Zn at the Σ9 (114)[1-10] symmetric tilt grain boundary in fcc Cu, substituting for Cu, 0.92 solute atoms per nm² by DFT (r2SCAN) (remark: a lower structure may exist) -> minimum Zn-Cu internuclear distance 2.54 Å, Bader charge of the Zn solute 0.28 e, normal expansion relative to the clean grain boundary 0.01 Å